First-principles data

- ordered Sn0.5Ge0.5S (space group Cmc2_1): rev-vdW-DF2 hole mass (harmonic mean over directions) 0.351 m_e
- 8H-SiC (space group P63mc): LDA hole mass (harmonic mean over directions) 0.654 m_e; vs expt.: SiC (phase not stated): hole mass 1 m_e (mean value)
- Pt2Hf2S7Se (space group Cm): rSCAN hole mass (harmonic mean over directions) 1.087 m_e
- strontium titanium tin oxide Sr2TiSnO6 (space group P4mm), +0.75% biaxial strain in the (001) plane: LDA (remark: doubtful) hole mass (harmonic mean over directions) 1.081 m_e
- Ge3Si3N8 (space group R3): LDA (remark: doubtful) hole mass (harmonic mean over directions) 1.481 m_e
- GaB7N8 (space group Imm2), at 1 GPa: GFN1-xTB (tight binding) hole mass (harmonic mean over directions) 1.807 m_e
- lithium copper oxide LiCu7O4 (space group P2/m): WC hole mass (harmonic mean over directions) 0.508 m_e
- tetragonal FeBiO3: LDA+U (remark: doubtful) hole mass (harmonic mean over directions) 2.131 m_e
- ordered Ca0.25Ba0.75O2 (space group R-3): PBE hole mass (harmonic mean over directions) 1.357 m_e
- InGa3Al2N6 (space group Cm), +1.5% biaxial strain in the (010) plane: PBEsol (remark: doubtful) hole mass (harmonic mean over directions) 0.589 m_e
- cubic perovskite TiBaO3: revPBE (remark: doubtful) hole mass (harmonic mean over directions) 1.238 m_e
- scandium aluminum gallium oxide Sc2AlGaO6 (space group Cm), at 4 GPa: PBEsol (remark: doubtful) hole mass (harmonic mean over directions) 1.587 m_e
- sodium aluminum phosphide Na3AlP2 (space group C2/c), -4.5% biaxial strain in the (001) plane, other dimensions held: LDA hole mass (harmonic mean over directions) 1.277 m_e
- SnWO5 (space group Pm): PBE (remark: doubtful) hole mass (harmonic mean over directions) 2.179 m_e
- LiKH2Te2 (space group Pm): LDA+U hole mass (harmonic mean over directions) 0.737 m_e
- ordered HfS1.5Se0.5 (space group Cm): PBE+D3(BJ) (remark: doubtful: the gap is so narrow that the bands may be inverted) hole mass (harmonic mean over directions) 0.487 m_e
- Tl2CO3 (space group C2/m), +3% biaxial strain in the (010) plane: PBEsol (remark: doubtful) hole mass (harmonic mean over directions) 2.023 m_e
- AlScO3 (space group C2/m): PBE (remark: doubtful) hole mass (harmonic mean over directions) 2.203 m_e
- Pb6CdSe7 (space group R-3m): PBEsol (remark: doubtful: the gap is so narrow that the bands may be inverted) hole mass (harmonic mean over directions) 0.131 m_e
- strontium lanthanum tin oxide SrLa2SnO6 (space group R32): PW91 (remark: doubtful) hole mass (harmonic mean over directions) 2.926 m_e
- ScTaO4 (space group Cmc21): PBEsol (remark: doubtful) hole mass (harmonic mean over directions) 1.465 m_e
- Sb2PClI2 (space group Pmc21), on the lattice of Sb2AsClI2: LDA hole mass (harmonic mean over directions) 0.983 m_e
- zinc blende GaN (space group F-43m): r2SCAN hole mass (harmonic mean over directions) 0.380 m_e; vs expt.: GaN (hexagonal, P63mc): hole mass 0.8 m_e (300 K)
- HfGe5N8 (space group I-4): PBE (remark: doubtful) hole mass (harmonic mean over directions) 1.106 m_e